{"formula": "ordered MoSi1.5Ge0.5(010) surface", "sg": "Amm2", "case": "9.1 Å slab", "xc": "MACE-MPA-0 (machine-learned potential)", "surface energy γ [J m⁻²]": 1.83}
{"formula": "MgCu2SnSe4", "sg": "Pmn21", "case": "Cd substituting for Cu, 1 in 8", "xc": "r2SCAN+SOC", "theoretical largest gap near E_F [eV]": 0.791, "theoretical gap between the highest occupied and lowest unoccupied levels [eV]": 0.000}
{"formula": "MnFe4Ni", "sg": "Amm2", "xc": "r²SCAN", "net spin moment [μB/atom]": 2.56}
{"formula": "MnI4", "sg": "P-1", "case": "Mn_{i}^{0}, cell size N_atoms = 30", "xc": "HSE", "total magnetic moment per cell [μ_B]": 25, "highest spin moment of any atom [μ_B]": 4.389}
{"formula": "RhAu2Bi4", "sg": "C2/m", "case": "V_{Bi}^{0} (site 1 of 3), relative to the pure elements, supercell of 28 atoms", "xc": "LDA", "remark": "doubtful: it includes the strain energy of another functional's geometry", "E_form [eV]": 2.15}
{"formula": "Co3Si", "sg": "P6_3/mmc", "case": "W_{Si}, sublattice concentration 1/6", "xc": "HSE", "substitutional energy [eV]": 1.93}
{"formula": "BaCaSc8Ga10", "sg": "I4/mmm", "xc": "v2-sregTM", "electronic density of states near the Fermi level (within about 0.4 eV) [states/eV per atom]": 0.577}
{"formula": "SrIr2B2", "sg": "Fddd", "case": "V_{Ir}^{0}, relative to the pure elements, supercell of 30 atoms", "xc": "HSE", "remark": "doubtful: it includes the strain energy of another functional's geometry", "E_form [eV]": 3.34}
{"formula": "AuBi2Te", "sg": "R-3m", "xc": "r²SCAN", "cell volume per atom [Å^3/atom]": 29.3}
{"formula": "La3Ag5Zn6", "sg": "C2/m", "case": "V_{Zn}^{0} (6-fold site), relative to the pure elements, supercell of 28 atoms", "xc": "r²SCAN", "E_form [eV]": 0.80}
{"formula": "ZrAu2Al(110) surface", "sg": "Fm-3m", "case": "4.6 Å slab", "xc": "HSEsol", "electronic density of states near the Fermi level (within about 0.2 eV) [states/eV per atom]": 0.547}
{"formula": "ordered LaAs0.5Sb0.5", "case": "(110) slab, ~9 Å thick ({100} of the parent cubic lattice), outermost La replaced by Lu", "xc": "TM", "remark": "doubtful", "work function [eV]": 4.37}